* aluminum nitride, manganese replacing aluminum, charge +1, spin 3/2, about Cs symmetry: DD-PBE0 on HSE06 geometries combined contribution of all aluminum atoms to the net spin magnetisation 0.09 electrons, combined contribution of all manganese atoms to the net spin magnetisation 3.03 electrons, combined contribution of all nitrogen atoms to the net spin magnetisation -0.12 electrons
* alpha-Al2O3 (R-3c), Si on Al's site next to Zn on Al's site, charge -1, spin 1/2, about C1 symmetry: DD-PBE0 on HSE06 geometries (remark: this charge is never the stable one) combined contribution of all aluminum atoms to the net spin magnetisation 0.03 electrons, combined contribution of all oxygen atoms to the net spin magnetisation 0.45 electrons, combined contribution of all silicon atoms to the net spin magnetisation 0.52 electrons, combined contribution of all zinc atoms to the net spin magnetisation 0.00 electrons